Calculated properties

We ran PBEsol on GeO<sub>2</sub> [C2/m] (-0.5% uniaxial deformation along [001]) and found that its effective mass of electrons is 0.54 m₀.
When Sr2TaO4 [I4/mmm] (+1.5% uniaxial strain along [100]) is calculated with WC, the calculated band gap is 0.0 eV.
We ran HSE06 on SnInAl<sub>2</sub>Cu<sub>2</sub>Sc<sub>2</sub> [Cmmm] (biaxial ε<sub>∥</sub> = +2.25%, (100) plane) and found that its calculated band gap is 0.0 eV.
When Ni<sub>5</sub>GeAs [P4/mmm] is calculated with r2SCAN, the heat of formation is -0.2 eV per atom.
When TiVSn2S8 [P-3m1] (-3.6% biaxial strain in the (0001) plane) is calculated with LDA (VWN), the density of states within about 0.4 eV of the Fermi energy is 0.309 states/eV per atom, the spin polarization near the Fermi level is 35.21 % and the largest single-site spin moment (m<sub>max</sub>) is 0.952 μ_B.
When PdRuGe<sub>2</sub>Si<sub>2</sub> [R-3m] is calculated with MVS, the density of states within about 0.2 eV of the Fermi energy is 0.359 states/eV per atom.
We ran HSE06 on Be2CuGaTe4 [I-42m] and found that its calculated lowest direct bandgap is 2.389 eV, its G<sub>VRH</sub> is 33.93 GPa, its Young's modulus (Voigt–Reuss–Hill average) is 84.59 GPa, its C11 is 86.46 GPa, its C12 is 39.71 GPa and its C13 is 39.93 GPa.
We ran HSE06@PBE on W<sub>4</sub>SeTe<sub>7</sub> [Pm] and found that its calculated lowest direct bandgap is 1.214 eV.
We ran r2SCAN on Sc2Ga4AlInO12 [C2] (+2% uniaxial strain along [100], other dimensions held) and found that its strain-induced change in total energy is 3.153 meV atom⁻¹ and its uniaxial stress σ (positive in tension) is 4.800 GPa.
When Co<sub>5</sub>Ge [P-3m1] (under an applied pressure of 5 GPa) is calculated with r2SCAN, the volume change is -2.453 %.
When Ga<sub>2</sub>Se<sub>2</sub>Te [I4<sub>1</sub>md] (biaxial ε<sub>∥</sub> = +0.5%, (100) plane) is calculated with MS-PBEl (remark: doubtful), the directional harmonic mean hole mass ⟨1/m<sub>h</sub>*⟩⁻¹ is 0.545 m₀.
We ran PBEsol on Ni<sub>5</sub>Pd<sub>2</sub>Fe<sub>2</sub> [C2/m] (biaxial ε<sub>∥</sub> = +3%, (010) plane) and found that its unit cell dimension a is 11.08 Å, its unit-cell parameter b is 3.427 Å, its unit-cell parameter c is 5.914 Å, its density ρ is 9.624 g/cm^3, its mean nearest-neighbour (NN) spacing is 2.462 Å and its minimum distance from Fe to its nearest neighbors is 2.411 Å.